Computed values

Within r2SCAN-D4/SMD//B3LYP-D4, the aqueous-phase reaction of HF2⁻ with Si(OSiH3)3-Cl (a cluster representing SiO2 with residual chlorine) that breaks the Si–Cl bond (1 M etchant, 3 more waters treated explicitly, direct channel with no intermediate adduct, distinct from the lowest-lying path found) (remark: this method missed its lab check) is found to have a Gibbs free energy barrier at 25 °C (largest rise from the reactants or any preceding minimum) of 44.6 kJ/mol.
Within r2SCAN+rVV10, single Au atom on freestanding 1T-HfS2 monolayer with one S vacancy in the top S layer (relaxed adsorption configuration, approached from below) (remark: the spin state depends on the k-mesh) is found to have a net spin moment of 1 μ_B.